DFT results

Task: estimate the r²SCAN's bands fitted to HSE06's (with spin-orbit coupling) result for rhombohedral In1 Se2 Tl1 (No. 160) (temperature: 300, bands: hse06, carriers: electrons, doping: 19).
Answer: band gap of the bands used, in HSE06 with spin-orbit coupling 0.57 eV

Task: estimate the r²SCAN result for LaCd2 (P6/mmm).
Answer: shear modulus 25 GPa and Young's modulus 63 GPa